| compound | space group | functional | result |
|---|---|---|---|
| SrAu6InSb2 | Cmcm | r²SCAN | DOS at E_F with SOC 0.25 per eV per atom |
| Zr3Fe4Ge2Si2 | Immm | r²SCAN | mean Bader charge on zirconium atoms 1.54 e; mean Bader charge on iron atoms -0.18 e; mean Bader charge on germanium atoms -1.23 e; mean Bader charge on silicon atoms -0.73 e |
| TmCuSb2 | P4/nmm | r²SCAN | DOS at E_F with SOC 0.31 per eV per atom |
| Ba3ScRu2O9 | P-3m1 | r²SCAN | Ba 5d projected DOS at the Fermi level (states/eV per Ba atom) 0.025; Sc 3d projected DOS at the Fermi level (states/eV per Sc atom) 0.066; Ru 4d projected DOS at the Fermi level (states/eV per Ru atom) 0.84; O 2p projected DOS at the Fermi level (states/eV per O atom) 0.087 |